First-principles data

1. TiSiC2 (P63mc), +1.6% biaxial strain in the (11-20) plane, other dimensions held: DFT-PBE (remark: doubtful) one-third of the trace of the high-frequency dielectric tensor 12.85, directionally averaged long-wavelength refractive index 3.585
2. Nb2O5 (Pbam), -1.5% biaxial strain parallel to (001): DFT-PBE first-shell Nb bond distance (max.) 2.098 Å, (001) out-of-plane strain -0.402 %